Computed values

Crystal	Symmetry	Functional	Heat of formation [eV/atom]
Au4 Cu5	I4/mmm, No. 139	r²SCAN	0.0